Calculated properties

r2SCAN run on TaVH4 (P4/mmm) finished: density ρ = 9.31 g/cm3, energy above the lowest-energy combination of other phases = 14 meV/atom, atomisation energy per atom = 3.87 eV atom⁻¹, total DOS at the Fermi energy = 0.27 per eV per atom